Simulation summary

When a sheet of GeSSe (Pmm2) (1 layer) is calculated with rVV10 (remark: doubtful), the valence band maximum below the vacuum level is 4.59 eV.
We ran hybrid DFT (HSE06) on monoclinic PtAgO2(110) surface (#12) (8.8 Å film) and found that its valence band maximum below the vacuum level is 6.29 eV.